HSE06 run on Pb₃MgS₄ (C2/m, #12), substitutional Ag on the Mg site, sublattice concentration 1/6 finished: ΔE_sub = 3.14 eV